scandium monoselenide in No. 194, neutral missing scandium atom, supercell of 32 atoms, under scandium-rich conditions; PBEsol (remark: doubtful); formation enthalpy: 1.2 eV
YBiO2F2 in P-4m2, neutral Y vacancy, 24-atom cell, from the pure elements; r2SCAN; formation enthalpy: 10.9 eV
TiSi3C4 in No. 38, neutral missing silicon atom (site 1 of 2), 64 atoms per supercell, pure elements as reference; HSE06 (remark: doubtful: it includes the strain energy of another functional's geometry); formation enthalpy: 5.0 eV
HfSnPt2S8 in P1, neutral S-on-Pt antisite (site 2 of 2), 24-atom cell, from the pure elements; r2SCAN+rVV10 (remark: doubtful: it includes the strain energy of another functional's geometry); formation enthalpy: 2.9 eV